DFT results

1. Rb₂LiGaSb₂ in Ibam, no. 72: DFT-HSE06 theoretical direct gap Eg^dir 1.13 eV, theoretical energy gap including spin-orbit interaction 0.92 eV, theoretical SOC-corrected minimum direct gap 0.95 eV
2. Ca3Rh in Pnma: DFT-r2SCAN imaginary part of the dielectric constant due to interband transitions at 0.5 eV 58, imaginary part of the dielectric constant due to interband transitions at 0.75 eV 43, imaginary part of the dielectric constant due to interband transitions at 1 eV 32, imaginary part of the dielectric constant due to interband transitions at 1.25 eV 21, imaginary part of the dielectric constant due to interband transitions at 1.5 eV 14, imaginary part of the dielectric constant due to interband transitions at 2 eV 11
3. Nb4GaAlC2 in P-6m2: DFT-r2SCAN C11 325 GPa, C12 99.4 GPa, C13 132 GPa, C33 305 GPa, C44 143 GPa
4. NaBi₂IrO₆ in P2₁/c, no. 14: DFT-r2SCAN modulus of the Ir atomic spin moment with SO coupling 0.63 Bohr magnetons